When MnPdN₂ in I-42d (uniaxial strain ∥ [100]: -3.6%, transverse dimensions constant) is calculated with WC, the DOS within ~0.2 eV of E_F is 0.708 states/eV per atom.
We ran r2SCAN on Fe₂In₃ in P-3m1 and found that its DOS within ~0.2 eV of E_F is 0.327 states/eV per atom, its spin polarisation in the vicinity of the Fermi level is -31.64 %, its VRH shear modulus G is 28.46 GPa, its VRH-averaged elastic modulus E is 75.94 GPa, its elastic tensor component C11 is 114.5 GPa and its elastic tensor component C12 is 80.81 GPa.
When WTa₆ in I4/mmm is calculated with TM, the DOS within ~0.2 eV of E_F is 1.177 states/eV per atom.
When molybdenum diphosphide (MoP₂) in C2/m (uniaxial [001] strain of +2.4%) is calculated with r2SCAN, the DOS within ~0.2 eV of E_F is 0.201 states/eV per atom, the total energy per atom referenced to zero strain is 8.119 meV/atom and the uniaxial stress (+ tensile, − compressive) is 7.495 GPa.
When LaCo₆As₂ in P4/mmm is calculated with r2SCAN, the DOS within ~0.2 eV of E_F is 0.783 states/eV per atom, the spin polarisation in the vicinity of the Fermi level is -54.27 % and the maximum site-projected spin moment is 2.244 μB.
We ran r2SCAN+rVV10 on PbTeS₄ in P2/m and found that its DOS within ~0.2 eV of E_F is 0.227 states/eV per atom.
When NbPtCu₄ in F-43m (+3.6% biaxial strain parallel to (001)) is calculated with HSE06, the DOS within ~0.2 eV of E_F is 0.409 states/eV per atom.
We ran r2SCAN on WNi2 in I4/mmm and found that its DOS within ~0.2 eV of E_F is 0.535 states/eV per atom and its mean Fermi speed is 1.891 10⁵ m/s.
We ran r2SCAN on SrNi2P2 in I4/mmm (+2.4% biaxial strain in the (110) plane, other dimensions held) and found that its DOS within ~0.2 eV of E_F is 0.606 states/eV per atom, its total energy per atom referenced to zero strain is 9.733 meV/atom and its average in-plane stress (tensile positive) is 3.727 GPa.
When Ru₃Cu₂Al₅ in P2/m is calculated with v2-sregTM, the DOS within ~0.2 eV of E_F is 0.257 states/eV per atom.
When Mn₂Pd₃Ge in P-3m1 (at 6 gigapascals) is calculated with MS-PBEl, the DOS within ~0.2 eV of E_F is 0.405 states/eV per atom, the spin polarisation in the vicinity of the Fermi level is -9.83 % and the maximum site-projected spin moment is 4.048 μB.
We ran N12 on Sc2Zr3Co2 in C2/m (at 6 GPa) and found that its DOS within ~0.2 eV of E_F is 1.163 states/eV per atom.
We ran WC on Pd₇Cu₂ in C2/m and found that its DOS within ~0.2 eV of E_F is 1.306 states/eV per atom.
We ran WC on Ti₂Au₂C in R-3m and found that its DOS within ~0.2 eV of E_F is 0.461 states/eV per atom.
We ran LDA on LuCrRh₆ in P4/mmm and found that its DOS within ~0.2 eV of E_F is 0.820 states/eV per atom.
When Mo₂Au in I4/mmm (at 20 gigapascals) is calculated with LDA, the DOS within ~0.2 eV of E_F is 0.694 states/eV per atom and the mean Fermi speed is 5.907 10⁵ m/s.
We ran MS0 on MoAlOF₂ in P4/mmm (fixed MoInOF₂ cell) and found that its DOS within ~0.2 eV of E_F is 0.379 states/eV per atom and its spin polarisation in the vicinity of the Fermi level is -32.63 %.
We ran rev-vdW-DF2 on V3Se4Te2 in P3m1 and found that its DOS within ~0.2 eV of E_F is 0.604 states/eV per atom, its spin polarisation in the vicinity of the Fermi level is -29.08 % and its maximum site-projected spin moment is 0.891 μB.
When MgY₃Al₂ in P4/mmm is calculated with r2SCAN, the DOS within ~0.2 eV of E_F is 0.491 states/eV per atom, the VRH shear modulus G is 36.94 GPa, the VRH-averaged elastic modulus E is 91.38 GPa, the elastic tensor component C11 is 82.43 GPa, the elastic tensor component C12 is 42.48 GPa and the elastic tensor component C13 is 48.85 GPa.
We ran HSEsol on AlB2-type zirconium diboride (uniaxial [1-100] strain of -3%) and found that its DOS within ~0.2 eV of E_F is 0.077 states/eV per atom, its total energy per atom referenced to zero strain is 17.86 meV/atom and its uniaxial stress (+ tensile, − compressive) is -19.36 GPa.
When 2H-niobium disulfide is calculated with r2SCAN+D3(BJ), the DOS within ~0.2 eV of E_F is 0.892 states/eV per atom, the VRH shear modulus G is 24.94 GPa, the VRH-averaged elastic modulus E is 64.75 GPa, the E − E(R3m) is 2.14 meV/atom and the ν (Hill average) is 0.298.
When Pd6In2SnSb in P-6m2 is calculated with PBEsol, the DOS within ~0.2 eV of E_F is 0.464 states/eV per atom.
When Rh₂CoAl₃ in P4/mmm is calculated with r2SCAN+SOC, the DOS within ~0.2 eV of E_F is 0.231 states/eV per atom, the maximum site-projected spin moment is 0.667 μB and the maximum absolute local orbital moment is 0.019 μB.
When NiIn₂AlO₆ in R3 is calculated with LDA, the DOS within ~0.2 eV of E_F is 0.396 states/eV per atom, the spin polarisation in the vicinity of the Fermi level is 99.76 % and the maximum site-projected spin moment is 0.715 μB.
When HfPd₂NiGe₂ in P-4m2 (fixed TiPd₂NiGe₂ cell) is calculated with r2SCAN, the DOS within ~0.2 eV of E_F is 0.606 states/eV per atom.
We ran LDA on HfTaGe in P4/nmm (at 2.5 GPa) and found that its DOS within ~0.2 eV of E_F is 0.352 states/eV per atom.
We ran r2SCAN+rVV10 on CaMn₂O₃ in Cmmm (fixed CaCu₂O₃ cell) and found that its DOS within ~0.2 eV of E_F is 0.291 states/eV per atom, its spin polarisation in the vicinity of the Fermi level is -13.87 % and its maximum site-projected spin moment is 3.204 μB.
We ran HISS on 2H-niobium diselenide (uniaxial strain ∥ [11-20]: +2%, transverse dimensions constant) and found that its DOS within ~0.2 eV of E_F is 0.773 states/eV per atom.
We ran LAK on Nb3In in Pm-3n (+1.5% uniaxial strain along [110]) and found that its DOS within ~0.2 eV of E_F is 1.341 states/eV per atom.
When SnSiTe₃ in P-31m (+1.5% biaxial strain parallel to (0001)) is calculated with r2SCAN, the DOS within ~0.2 eV of E_F is 0.411 states/eV per atom.
When Co₂RuNi₂Al₅ in P4mm (uniaxial [001] strain of -3%) is calculated with r2SCAN, the DOS within ~0.2 eV of E_F is 0.326 states/eV per atom, the spin polarisation in the vicinity of the Fermi level is 13.28 % and the maximum site-projected spin moment is 0.656 μB.
We ran PBEsol on infinite-layer SrCuO₂ and found that its DOS within ~0.2 eV of E_F is 0.181 states/eV per atom, its mean Fermi speed is 6.645 10⁵ m/s, its VRH shear modulus G is 71.16 GPa, its VRH-averaged elastic modulus E is 178.9 GPa, its elastic tensor component C11 is 271.0 GPa and its elastic tensor component C12 is 125.2 GPa.